1. NdAuPb (P63/mmc): GGA-PBEsol DOS near EF (about ±0.2 eV) 2.320 states/eV per atom, spin polarization ratio near the Fermi energy 81.09 %, maximum spin magnetic moment on a single atom 3.229 Bohr magnetons, ΔE relative to P63mc 49.40 meV per atom
2. 3R-GaSe, -0.75% biaxial strain in the (0001) plane: PBE+D3(BJ) strain perpendicular to the (0001) plane 0.489 %
3. Ba3HfTi2O9 (P4mm), -3% uniaxial strain along [001], other dimensions held: GGA-PBE strain energy 6.844 meV per atom, longitudinal stress in uniaxial tension (+) or compression (−) -6.819 GPa
4. SnSiO4 (P-6m2), on the lattice of GeSiO4: HSE06 hybrid DFT calculated electronic band gap 6.0 eV